HSE06 gives C on O's site in monoclinic HfO2 in P21/c (on the O site with 4 Hf neighbours at a mean 2.20 Å, net spin 1 μB at charge +1 and 0 μB at charge 0, in a metastable form at charge +1) (remark: one charge is never the lowest (negative U); the host also self-traps holes; such energies were too low in their lab check) a vertical transition energy for radiative hole capture, initial charge state 0 of 1.63 eV and a vertical absorption energy for exciting a valence band electron to the defect at charge +1 of 4.03 eV.
r²SCAN+rVV10 gives an unsupported ultrathin film of alpha-phase Al$_{2}$O$_{3}$ (corundum, R-3c) consisting of 6 cation layers parallel to (11-20) (top and bottom surfaces each with 1 H$_{2}$O added per 36 Å², Miller indices of the 4.8 × 4.8 × 13.0 Å cell) (remark: not checked against measurements; sensitive to the arrangement of H) an absolute vacuum-level difference between the two surfaces of 0.00 eV and an ionization potential change ΔI compared with the bare slab (bulk valence band top to vacuum level, both faces averaged) of -1.82 eV.
r²SCAN + harmonic transition-state theory predicts that F$_{i}$ diffusion in WN in Pm-3m (at rest F takes a site of N and pushes that atom out, under 1 bar of F2, as if the solution stayed dilute and no compound formed) (remark: not checked against measurements; the lowest interstitial has a host atom off its site, which may take a high barrier to reach; in the undisturbed crystal it would dissolve less, bind to vacancies much more strongly and perhaps move faster; a lower path may have been missed; reaching this path from the most stable site may cost more; beyond the dilute limit, so only a formal value) has a log10 P (permeability in atoms/m/s, T = 100 °C) of -29.8, a log10 P (permeability in atoms/m/s, T = 400 °C) of -8.6 and a log10 P (permeability in atoms/m/s, T = 800 °C) of 1.3.
r²SCAN + Boltzmann transport with a constant mean free path predicts that Pd$_{3}$Tl$_{2}$Se$_{2}$ in R-3m (r2SCAN-relaxed structure) (remark: this method missed its lab check; the bands' parts of the mean Hall coefficient nearly cancel, so unequal scattering could change even its sign) has a 295 K ordinary Hall coeff. (low field, B along a, − for electrons, + for holes) of -0.413 ×10⁻¹⁰ m³/C, a low-field ordinary Hall coeff. (295 K, B ∥ c, n-type negative) of -2.33 ×10⁻¹⁰ m³/C and an orientationally averaged weak-field ordinary Hall coefficient at 295 K of -1.05 ×10⁻¹⁰ m³/C.
harmonic transition-state theory on optB88-vdW//rev-vdW-DF2 gives the reaction SiHCH2CHCH2* → CH2CHCH2* + SiH* on Si-terminated CoSi2(111) (remark: the same calculation in rev-vdW-DF2 missed its lab check on barriers) a log10 k$_{f}$(200 °C) in s⁻¹ of 5.5, a log10 k$_{f}$(300 °C) in s⁻¹ of 7.0, a log10 k$_{f}$(400 °C) in s⁻¹ of 8.1 and a log10 of the reverse rate constant in s⁻¹ at 300 °C, per site at unit coverages of 7.9.
RPBE//rev-vdW-DF2 predicts that the reaction Ru(cyclo[CCHCHCHCH])(Cp)* → Ru(Cp)* + cyclo[CCHCHCHCH]* on Ru(0001) has an activation energy from the adsorbed reactant of 0.75 eV.
RPBE//r²SCAN+rVV10 predicts that the reaction AsH3(g) → AsH2* + H* (dissociative adsorption) at neighbouring atoms of two dimers in one row (bare Si and bare Si) on clean Si(001)-2×1 (2.36 nm² cell) (remark: r2SCAN+rVV10 missed its lab check on barriers; a state with two lone dangling bonds may have a lower, spin-polarized form) has an energy barrier measured from the adsorbed state of 0.27 eV, an energy of the transition state above the separated reactants of -0.16 eV and a ΔE‡_rev of 1.41 eV.
scalar-relativistic r²SCAN predicts that the niobium–lutetium neutral-atom pair in isolation (most stable electronic state found, plus sign indicates excess positive charge on the Lu side) has a dipole moment μ at an interatomic distance of 0.35 Å of -2.49 D, a dipole moment μ at an interatomic distance of 0.4 Å of 0.81 D, a dipole moment μ at an interatomic distance of 0.45 Å of 3.51 D, a dipole moment μ at an interatomic distance of 0.5 Å of 1.41 D, a dipole moment μ at an interatomic distance of 0.6 Å of -0.19 D and a dipole moment μ at an interatomic distance of 0.7 Å of -0.77 D.
HSE06 on r²SCAN geometries predicts that an In atom (bonded to 5 O; 3.09 Å from the defect) at interstitial H (charge -1; as a hydroxyl; nearest metals In at 2.5 Å, In at 2.8 Å, In at 2.8 Å, In at 3.1 Å and In at 3.4 Å) in a-InZnO (In:Zn = 2:1) (remark: such values missed their lab check, which had only other elements; a learned potential made the glass; metals trap two of the electrons, and in HSE06 such forms are almost never as stable as charge +1; includes a lasting rearrangement of the glass) has a ¹¹⁵In quadrupolar coupling constant C_Q of -195 MHz.
HSE06 ΔSCF on r²SCAN+rVV10 geometries gives a surface Zn atom (bonded to 3 O, and to N of the adsorbate; 1.5 Å below the adsorbate-free surface's top heavy atom) beside intact adsorbed HfCp(NMe2)3 on InGaZnO$_{4}$ (amorphous, bare surface) (θ = 0.86 nm⁻²) (remark: its lab check passed, but had no case like this; one small patch, and a learned potential made the glass) a Zn 2p3/2 CLS relative to the substrate component of -0.04 eV.
transition-state theory on optB88-vdW//r²SCAN+rVV10 gives bis(tert-butylimido)bis(dimethylamido)molybdenum adsorbed on a full inhibitor layer of ethanol (bound by EtOH → C2H5O* + ½ H2; 6.7 per nm²) on clean W(110) (1.48 nm² surface unit cell) (remark: not checked against measurements; with estimated vibrations) an Arrhenius E$_{a}$ for molecular desorption at 250 °C of 0.96 eV, a log10(k$_{des}$/s⁻¹) for molecular desorption at 150 °C of 8.3, a log10(k$_{des}$/s⁻¹) for molecular desorption at 250 °C of 10.5 and a log10(k$_{des}$/s⁻¹) for molecular desorption at 350 °C of 12.0.
transition-state theory on rev-vdW-DF2 gives one Cu atom adsorbed on bare β-Mo$_{2}$N-type tetragonal W$_{2}$N(001) (remark: the same calculation in r2SCAN+rVV10 missed its lab check on barriers; the surface is metastable, as it has a lower form) an adatom hop rate per path along the second-easiest diffusion direction at 25 °C of 1.5e-05 s⁻¹, an adatom hop rate per path along the second-easiest diffusion direction at 100 °C of 0.056 s⁻¹, an adatom hop rate per path along the second-easiest diffusion direction at 250 °C of 670 s⁻¹ and an adatom hop rate per path along the second-easiest diffusion direction at 400 °C of 120000 s⁻¹.
LAK + defect scattering theory gives a Cl-for-Si substitution in RuSi in Pm-3m (remark: not checked against measurements; may not be converged with the cell's size) a residual resistivity per atomic percent in the dilute limit of 20.4 μΩ cm per at.%.
RPBE + a Boltzmann size-effect model predicts that Ni2In3 in P-3m1 (averaged over orientations, single crystal with fully diffuse surfaces) (remark: not checked against measurements; its bulk resistivity comes from a calculation that missed its lab check) has a 295 K resistivity of a 5 nm-thick film of 24.5 micro-ohm cm, a 295 K resistivity of a 10 nm-thick film of 17.5 micro-ohm cm, a 295 K resistivity of a 20 nm-thick film of 13.6 micro-ohm cm and a 295 K resistivity of a 50 nm-thick film of 11.2 micro-ohm cm.
RPBE-D3//r²SCAN+rVV10 gives Si(nPr)(OMe)3 adsorbed on amorphous SiO2 with 4.1 OH per nm² (non-dissociative adsorption, θ = 0.69 nm⁻²) (remark: the same calculation in r2SCAN+rVV10 missed its lab check; one small patch, and a learned potential made the glass; the surface is metastable, as it has a lower form) an adsorbate binding energy E$_{b}$ (more negative = stronger binding) of -1.37 eV.
ωB97M-V/C-PCM//B3LYP-D4 predicts that the aqueous cleavage of the Ga-N bond of Ga(OH)2(H2O)-NHGa(OH)2(H2O) (a cluster model of GaN) by NH2OH (by its O) (3 further explicit waters, etchant at 1 mol/L, a path on which the metal first binds the new group) (remark: this method missed its lab check; the change with temperature is unreliable; the metal has fewer neighbors than in many solids, so may react far more easily than its film; the metal may hold too few waters; ωB97M-V's barriers on metals are below measured ones; forms with a further bridge, which can be much lower, were left out) has a log10(k$_{Eyring}$/s⁻¹) per bond at 80 °C with 1 mol/L etchant of 3.8.
one-shot HSE06 on r²SCAN+rVV10 orbitals and geometries gives a substrate-free ZrO$_{2}$ film with a thickness of 5 cation layers, cut parallel to the (111) plane of the polar Pca21 crystal (ε$_{biaxial}$ = +1.5%, bare slab, polar axis ∥ [001]) (remark: not checked against measurements; includes the effect of the field from its faces' net charge) a surface excess energy per unit area, averaged over both sides and referenced to the equally strained crystal of 1.280 J/m2 and an excess energy over the strain-free bulk monoclinic polymorph (P21/c) of 456.5 meV per cation.
LDA gives polar orthorhombic HfO$_{2}$ (space group Pca2_1) with 3.12% of the cations replaced by La and 3.12% by Ta (zero external stress, one Hf$_{30}$LaTaO$_{64}$ SQS supercell, one domain, index 1 for the long axis and 3 for the polar axis, pointing along P relative to fluorite) (remark: not checked against measurements) a 33 component of the piezoelectric strain tensor d of -2.9 pm/V, a 31 component of the piezoelectric strain tensor d of -1.9 pm/V, a 32 component of the piezoelectric strain tensor d of -1.6 pm/V, a 15 component of the piezoelectric strain tensor d of -1.7 pm/V, a 24 component of the piezoelectric strain tensor d of 7.9 pm/V and an effective piezoelectric coefficient d33,f of a clamped film along c of -4.10 pm/V.
transition-state theory on r²SCAN+rVV10 predicts that an isolated Cu adatom on Mo(110) whose top layer contains Zn at a fraction of 1/4 (remark: not checked against measurements; the added element's arrangement is assumed) has a hopping rate per path in the easiest direction at 25 °C of 340000 s⁻¹, a hopping rate per path in the easiest direction at 100 °C of 7.8e+06 s⁻¹, a hopping rate per path in the easiest direction at 250 °C of 2.8e+08 s⁻¹ and a hopping rate per path in the easiest direction at 400 °C of 2e+09 s⁻¹.
TASK predicts that an O vacancy decorated with 2 H near the interface of amorphous SiO$_{2}$ on amorphous InGaZnO$_{4}$ (model no. 2) (1.3 Å into the a-InGaZnO$_{4}$ from interface 2) (remark: one site in one model; the glass itself may hold the carrier; the same calculation in HSE06 missed its lab check) has a (+2/0) charge transition level above the VBM of amorphous InGaZnO$_{4}$ of 2.43 eV.
r²SCAN+rVV10 on rescaled r²SCAN geometries gives H at a vacancy trap on the Hf sublattice of HfN in Fm-3m (H coordinated by 1 N) (remark: not checked against measurements) a binding energy E$_{b}$ between the vacancy and the H interstitial (zero-point vibrations omitted, positive if binding is favourable) of 0.26 eV and a vacancy trap binding energy for the hydrogen interstitial (attraction positive, r2SCAN ZPVE included) of 0.26 eV.
B2GP-PLYP-D3(BJ)//ωB97X-D3(BJ) gives the gas-phase dissociative ionization e⁻ + SiMe(OEt)2 → SiMe(OEt) + OEt⁺ (rearranged) + 2 e⁻ (remark: not checked against measurements) a thermodynamic threshold energy at 0 K of 9.66 eV.
RPBE on r²SCAN geometries gives the GSF configuration at 50% of the 1/6[11-2] slip vector on (111) in a chemically disordered fcc Au$_{0.917}$Sn$_{0.083}$ alloy (segregation not included) (remark: not checked against measurements) a γ-surface energy of 36.9 mJ/m².
ωB97M-V/SMD//B3LYP-D4 gives the aqueous cleavage of the In-N bond of [In(OH)3-NH2]⁻ (a cluster model of InN in an alkali) by F⁻ (3 further explicit waters, etchant at 1 mol/L, a path on which the metal first binds the new group) (remark: this method missed its lab check; the change with temperature is unreliable; continuum solvation is poor at so high a charge; the metal has fewer neighbors than in many solids, so may react far more easily than its film; the metal may hold too few waters; ωB97M-V's barriers on metals are below measured ones) a maximum Gibbs energy rise from the reactants or any minimum to a later transition state at 80 °C of 27.0 kJ/mol and a log10(k$_{Eyring}$/s⁻¹) per bond at 80 °C with 1 mol/L etchant of 8.9.
scalar-relativistic MP2 predicts that the xenon–tantalum neutral-atom pair in isolation (lowest-lying state found, classical elastic scattering, repulsive part of the interaction, vs. relative kinetic energy) (remark: not checked against measurements) has a diffusion cross-section Q⁽¹⁾ at E = 100 eV of 5.97 Å², a diffusion cross-section Q⁽¹⁾ at E = 300 eV of 3.78 Å² and a diffusion cross-section Q⁽¹⁾ at E = 1000 eV of 2.13 Å².
HSE06 on r²SCAN+rVV10 geometries gives Sc-doped tetragonal (P42/nmc) HfO$_{2}$ with Sc on 6.25% of cation sites and compensating vacancies on 1.56% of O sites (in-plane cell vectors of the polar phase's (001) plane scaled by -3% biaxial strain, own orientation of lowest energy, one special quasi-random Hf$_{30}$Sc$_{2}$O$_{63}$ cell) (remark: not checked against measurements) a theoretical electronic band gap (counting any defect levels) of 5.66 eV.
scalar-relativistic ωB97M-V predicts that the boron–palladium neutral-atom pair in isolation (lowest-energy state found, with respect to the isolated atoms) (remark: not checked against measurements) has an interaction energy at a separation of 1.5 Å of -2.034 eV.
HSE06 on r²SCAN+rVV10 geometries predicts that rock salt Al0.67Sc0.33N with Gd on 16.7% of the cation sites (stress-free, one quasi-random Al24Sc16Gd8N48 cell) (remark: this method missed its lab check; 4f levels left out) has a theoretical electronic band gap (counting any defect levels) of 1.75 eV.
B3LYP-D4/C-PCM with no outer waters predicts that the monocation [Co(CHO$_{2}$)(H$_{2}$O)$_{5}$]⁺ in water solution (octahedral, quartet, ligand bound by 1 carboxyl O; ligand, in any protonation state: formate) has a highest ν$_{harm}$ of 3827 cm⁻¹.
HSE06 gives a Ge-for-Se substitution in sphalerite ZnSe (remark: a charge may not be stable; the host's gap may be too narrow) a double donor level (2+/+) above E$_{v}$ of 0.61 eV, a double donor level (2+/+) below E$_{c}$ of 1.81 eV, a donor level (+/0) above E$_{v}$ of 0.70 eV and a donor level (+/0) below E$_{c}$ of 1.72 eV.
ωB97M-V without VV10//ωB97X-D3(BJ) predicts that gaseous Ni(CO)2(N2) (name: dicarbonyl(dinitrogen)nickel) (remark: not checked against measurements) has a static isotropic electronic polarizability α$_{iso}$ of 11.2 Å3.
PBE0-D3(BJ) on r²SCAN+rVV10 geometries predicts that the reaction Mg-O + H2O → Mg-OH + H-O of one molecule with one Mg-O bond in MgSiO$_{3}$ glass (at one 3.04 Å bond picked as typical, with the attacked Mg bonded to 5 O, and the leaving O to 2 Si at angles of 77° and 149° to the bond) (remark: the same calculation in r2SCAN+rVV10 missed its lab check on reaction energies; a learned potential made the glass; other bonds change too; the search is unsure in glasses with a metal; the attacked bond doesn't fully break; counted from a lower form of the glass) has an E(product) − E(empty glass) − E(free molecule) of 0.87 eV.